Computed values

Q: What does r2SCAN meta-GGA give for a (100)-oriented Au6NiPd surface (I4/mmm) (thickness t = 4.0 Å)?
A: The magnetization M is 0.2 μB/atom.

Task: estimate the DFT-LDA result for LiRhSnZr (F-43m).
Answer: reciprocal of the direction-averaged inverse hole effective mass 0.952 m_0

Q: What does DFT-LDA give for the (11-20) surface of RaCoO6At (P312) (10.4 Å film) (remark: doubtful: the gap is so narrow that the bands may be crossed or inverted)?
A: The calculated Eg is 0.1 eV.

Q: What does optPBE-vdW give for a Cd dopant on an In site (11-fold site) in In4Ni2Sc3 (P-6) (1 of 12 replaced) (remark: doubtful: it includes the strain energy of another functional's geometry)?
A: The substitution energy E_sub is 0.1 eV.

Task: estimate the r2SCAN+SOC result for a (100)-oriented CaInMg surface (P4/nmm) (thickness t = 13.4 Å) (remark: doubtful: it includes the strain energy of another functional's geometry).
Answer: surface energy per unit area 0.8 J/m²

Q: What does HSE06 hybrid DFT give for a neutral Cu vacancy (next to 3 Al, 6 Cu and 3 Pt) in PtCu3Al (R3m) (35-atom cell, from the pure elements) (remark: doubtful: it includes the strain energy of another functional's geometry)?
A: The formation energy is 1.0 eV.

Task: estimate the r2SCAN+SOC result for a neutral La vacancy (next to 3 Pd) in La8PtPd5 (I-4) (28-atom cell, from the pure elements) (remark: doubtful: it includes the strain energy of another functional's geometry).
Answer: formation energy 1.8 eV

Q: What does HSE06 hybrid DFT give for a Ca dopant on a Sc site (site 2 of 3) in Al2InN6Sc3 (Pm) (1 of 12 replaced)?
A: The calculated max. energy gap near EF is 2.330 eV and the calculated E_LUMO − E_HOMO is 0.000 eV.

Q: What does r2SCAN meta-GGA give for a Ni dopant on a Pd site in As2PdY2 (P63mc) (1 of 8 replaced)?
A: The mean density of states in a window of roughly ±0.4 eV centred on EF is 0.201 states/eV per atom.

Task: estimate the r2SCAN+rVV10 result for Ca2CdI6 (P-31m).
Answer: formation energy -1.7 eV/atom

Task: estimate the DFT (PBEsol) result for Fe3Ga2 (R-3m).
Answer: lowest q = 0 optical phonon frequency ν_opt (minus sign if imaginary) 160.3 1/cm

Q: What does DFT (PBEsol) give for a (100)-oriented Cd3S2Te3Zn2 surface (Imm2) (thickness t = 6.4 Å)?
A: The calculated smallest valence-to-conduction band gap at the same k-point is 0.954 eV.

Q: What does DFT-LDA give for Si substituting for Al (site 2 of 3) in Ga5Al3AsSb7 (Pmm2) (1 in 6) (remark: doubtful: it includes the strain energy of another functional's geometry)?
A: The substitution energy E_sub is 1.0 eV.

Q: What does DFT (PBEsol) give for Ga6LaNi2Pt2 (Amm2)?
A: The bulk modulus is 136 GPa.

Task: estimate the r2SCAN+SOC result for a La dopant on a Sr site in Ga5Pd2Sr (Immm) (1 of 4 replaced).
Answer: mean density of states in a window of roughly ±0.4 eV centred on EF 0.291 states/eV per atom

Task: estimate the HSE06 hybrid DFT result for the (100) surface of In2GeTe6 (C2/c) (12.4 Å film).
Answer: ionization energy 5.1 eV